{"formula": "In7P2As4Sb", "sg": "R3m", "case": "neutral P-site vacancy (V_P) (site 1 of 2), 42-atom supercell, referenced to the pure elements", "xc": "DFT (LDA)", "remark": "doubtful: it includes the strain energy of another functional's geometry", "formation energy E_f [eV]": 2.5}
{"formula": "Ti2Te3(100) surface", "sg": "C2/m", "case": "t_film = 12.0 Å", "xc": "DFT (LDA)", "WF [eV]": 4.6}
{"formula": "NbRh2Pt", "sg": "P4/mmm", "case": "Nb-site vanadium, 1 out of 8", "xc": "PET-OMAD-S (machine-learned potential)", "substitutional energy [eV]": 0.8}
{"formula": "PdAu(100) surface", "sg": "Pmma", "case": "t_film = 9.3 Å", "xc": "DFT-HSE06", "calculated bandgap energy [eV]": 0.0}